First-principles data

SevenNet-l3i5 (machine-learned potential) predicts that zinc-blende BeSe (F-43m) (+1.2% biaxial strain in the (111) plane) has an E_strain of 2.646 meV/atom and a ⟨σ_∥⟩ (tension positive) of 2.000 GPa.
r2SCAN predicts that RbKSb₂S₄ (C2) (+1.6% biaxial strain in the (001) plane, other dimensions held) has an E_strain of 1.664 meV/atom and a ⟨σ_∥⟩ (tension positive) of 0.509 GPa.
PBEsol predicts that ZnTlAlSe₃Te (P1) (-1.5% biaxial strain in the (001) plane) has an E_strain of 2.376 meV/atom and a ⟨σ_∥⟩ (tension positive) of -0.957 GPa.
PET-OMat-S (machine-learned potential) gives Ga₂AlBP₄ (R3m) (-0.75% biaxial strain in the (11-20) plane) an E_strain of 1.326 meV/atom and a ⟨σ_∥⟩ (tension positive) of -1.528 GPa.
PET-OMat-S (machine-learned potential) gives β1-Cu3Al (Fm-3m) (+1% biaxial strain in the (111) plane) an E_strain of 2.309 meV/atom and a ⟨σ_∥⟩ (tension positive) of 2.925 GPa.
MACE-MPA-0 (machine-learned potential) predicts that Nb₅Ag (Cmmm) (+3% uniaxial strain along [100], other dimensions held) has an E_strain of 9.319 meV/atom and an axial stress under uniaxial loading (tensile positive) of 5.388 GPa.
PBEsol predicts that CuPt-ordered InAlP2 (R3m) (-3% biaxial strain in the (0001) plane, other dimensions held) has an E_strain of 25.28 meV/atom and a ⟨σ_∥⟩ (tension positive) of -6.257 GPa.
SCAN+rVV10 gives CsClF₆ (R3̄m) (-1% uniaxial strain along [11-20]) an E_strain of 0.162 meV/atom and an axial stress under uniaxial loading (tensile positive) of -0.156 GPa.
PET-OMAD-S+D3(BJ) (machine-learned potential) predicts that montroydite (HgO) (Pnma) (+2% biaxial strain in the (001) plane) has an E_strain of 3.448 meV/atom and a ⟨σ_∥⟩ (tension positive) of 1.800 GPa.
mBEEF gives AlN (F-43m) (-1.5% biaxial strain in the (001) plane) an E_strain of 4.850 meV/atom and a ⟨σ_∥⟩ (tension positive) of -4.891 GPa.
r2SCAN gives GeSi₃ (P2/m) (-1.5% biaxial strain in the (010) plane, other dimensions held) an E_strain of 6.980 meV/atom and a ⟨σ_∥⟩ (tension positive) of -3.706 GPa.
CAM-B3LYP gives Hg₂ZnSeTe₂ (Imm2) (-2.4% uniaxial strain along [100]) an E_strain of 3.332 meV/atom and an axial stress under uniaxial loading (tensile positive) of -1.423 GPa.